crystal, space group, case, lab value, method, remark, result
cubic lanthanum aluminate, "Pm-3m, No. 221", +3% uniaxial strain along [111], "unstrained LaAlO3 (perovskite, R-3c): band gap 5.6 eV", LDA (VWN), -, calculated bandgap energy 3.36 eV
argutite (germanium dioxide), -, -, "formation enthalpy -138.7 kcal/mol (tetragonal, 298 K)", DFT-LDA, doubtful: it includes the strain energy of another functional's geometry, E_form -2.04 eV atom⁻¹
TaWMoAs3, Amm2, -, -, DFT (PBEsol), -, volume per atom 16.3 Å³ per atom
Pt4S3Se5, P3m1, P3m1 order with 38% unlike pairs, -, r2SCAN+D3(BJ), -, calculated bandgap energy 0.00 eV